Simulation summary

Calculations on monoclinic ordered GeS0.25Se0.5Te0.25 [Pm, no. 6] with HSE06@PBE yield a calculated band gap of 0.8 eV.
Calculations on monoclinic ordered GaTe0.25Se0.25S0.5 [Pm, no. 6] with LDA yield a volume of 25 Å³ per atom.